Simulation summary

| Crystal | Case | Functional | Remark | Electromechanical coupling factor kt² [%] |
|---|---|---|---|---|
| AlN (wurtzite), Ca content 16.7% and Zr content 16.7% of cation sites | (0001)-oriented film at 0% biaxial strain, single Al₃₂Ca₈Zr₈N₄₈ special quasirandom structure | GGA-PBEsol | the same calculation in r2SCAN+rVV10 missed its lab check | 12.9 |